cubic Cu3Ir (Pm-3m, no. 221)
functional: SevenNet-0 (machine-learned potential)
shear modulus (VRH average): 61.99 GPa
E_Hill: 167.8 GPa
elastic constant C11: 229.6 GPa
elastic constant C12: 170.7 GPa
elastic constant C44: 101.5 GPa
Poisson's ratio from the Hill-averaged bulk and shear moduli: 0.353

TiTaC (P21/m)
functional: SevenNet-0 (machine-learned potential)
lowest optical phonon frequency at Γ (imaginary shown as negative): 120.2 cm-1